Within DFT-PBEsol, RbNaHgF$_{6}$(11$\bar{2}$0) surface in P312, trigonal (8.8 Å thick) is found to have an ionisation energy of 7.7 eV.

Within MACE-MPA-0 (machine-learned potential), YAu$_{3}$Ga$_{2}$ in C2/m, monoclinic is found to have a volume of 20 Å³ per atom.

Mg$_{2}$Au$_{9}$Ag in P4/mmm, tetragonal was studied in DFT (LDA), where its N(E) within ~0.4 eV of E$_{F}$ equals 0.292 states/eV per atom.

Within hybrid DFT (HSE06), SrPtZn in P$\bar{6}$m2, hexagonal is found to have a calculated band gap of 0.0 eV.